Calculated properties

Ir<sub>3</sub>Cr [Pm-3m] was studied in MS2, where its DOS within ~0.2 eV of E<sub>F</sub> equals 0.656 states/eV per atom, its avg. Fermi velocity v<sub>F</sub> equals 5.762 10⁵ m/s, its spin polarisation of the electronic states near the Fermi level equals 39.26 % and its maximum local spin moment equals 1.918 Bohr magnetons.
LaH<sub>3</sub> (lanthanum trihydride) [Fm-3m] (uniaxial strain ∥ [110]: +1%) was studied in DFT-PBE (remark: doubtful), where its DOS within ~0.2 eV of E<sub>F</sub> equals 0.023 states/eV per atom.
Pd<sub>2</sub>CoMn [Pmmm] (uniaxial strain ∥ [001]: +0.5%) was studied in AM05, where its DOS within ~0.2 eV of E<sub>F</sub> equals 0.871 states/eV per atom, its avg. Fermi velocity v<sub>F</sub> equals 2.923 10⁵ m/s, its spin polarisation of the electronic states near the Fermi level equals -59.29 %, its maximum local spin moment equals 3.562 Bohr magnetons, its strain-induced change in total energy equals 0.266 meV per atom and its applied uniaxial stress (σ > 0 for tension) equals 1.262 GPa.
1T-molybdenum disulfide [P-3m1] was studied in non-SCC DFTB+LJ (tight binding), where its DOS within ~0.2 eV of E<sub>F</sub> equals 0.393 states/eV per atom and its avg. Fermi velocity v<sub>F</sub> equals 4.782 10⁵ m/s.
Within DFT-PBE, NiPdSi<sub>2</sub> [Pmn2<sub>1</sub>] (uniaxial strain ∥ [010]: -4.5%) is found to have a DOS within ~0.2 eV of E<sub>F</sub> of 0.278 states/eV per atom and an applied uniaxial stress (σ > 0 for tension) of -8.241 GPa.
CdZrH6 [R-3m] was studied in DFT-PBE, where its DOS within ~0.2 eV of E<sub>F</sub> equals 0.146 states/eV per atom.
Within DFT-PBEsol, PbRuO3 [Pm-3m] is found to have a DOS within ~0.2 eV of E<sub>F</sub> of 0.648 states/eV per atom, a spin polarisation of the electronic states near the Fermi level of -0.36 % and a maximum local spin moment of 0.832 Bohr magnetons.
TiSi [Cmmm] (+0.8% uniaxial strain along [001]) was studied in DFT-PBEsol, where its DOS within ~0.2 eV of E<sub>F</sub> equals 0.563 states/eV per atom, its strain-induced change in total energy equals 0.436 meV per atom and its applied uniaxial stress (σ > 0 for tension) equals 1.346 GPa.
Within DFT (LDA), LiCaAlP2 [Pmmm] (-1.5% biaxial strain in the (001) plane) (remark: doubtful: it relaxed to a cell whose proportions differ from the given one's by over 8%) is found to have a DOS within ~0.2 eV of E<sub>F</sub> of 0.469 states/eV per atom, a strain-induced change in total energy of 4.083 meV per atom and an average of the two in-plane principal stresses (tension taken as positive) of -1.137 GPa.
inverse Heusler CoMn<sub>2</sub>Ge was studied in DFT (LDA), where its DOS within ~0.2 eV of E<sub>F</sub> equals 0.854 states/eV per atom, its avg. Fermi velocity v<sub>F</sub> equals 1.270 10⁵ m/s, its spin polarisation of the electronic states near the Fermi level equals 92.74 % and its maximum local spin moment equals 2.466 Bohr magnetons.
A free-standing 2D crystal of FeV<sub>2</sub>O<sub>6</sub> was studied in DFT-PBE, where its DOS within ~0.2 eV of E<sub>F</sub> equals 0.653 states/eV per atom, its spin polarisation of the electronic states near the Fermi level equals -45.32 % and its maximum local spin moment equals 3.065 Bohr magnetons.
AlInAu<sub>2</sub>Sb<sub>4</sub> [P222] (on the lattice of AlInGa2Sb4) was studied in DFT-PBEsol, where its DOS within ~0.2 eV of E<sub>F</sub> equals 0.515 states/eV per atom.
ordered Ta<sub>0.5</sub>Nb<sub>0.5</sub>W [P2/m] was studied in optB88-vdW, where its DOS within ~0.2 eV of E<sub>F</sub> equals 0.676 states/eV per atom.
MoNbHf<sub>2</sub>N<sub>4</sub> [P3m1] (+1.6% equibiaxial strain in (0001)) was studied in DFT (r2SCAN), where its DOS within ~0.2 eV of E<sub>F</sub> equals 0.533 states/eV per atom.
WTaCN [Pmm2] (-1% equibiaxial strain in (001)) was studied in DFT-PBEsol, where its DOS within ~0.2 eV of E<sub>F</sub> equals 0.093 states/eV per atom, its strain-induced change in total energy equals 6.015 meV per atom and its average of the two in-plane principal stresses (tension taken as positive) equals -9.023 GPa.
rock salt titanium nitride [Fm-3m] was studied in rev-vdW-DF2, where its DOS within ~0.2 eV of E<sub>F</sub> equals 0.423 states/eV per atom and its avg. Fermi velocity v<sub>F</sub> equals 6.997 10⁵ m/s.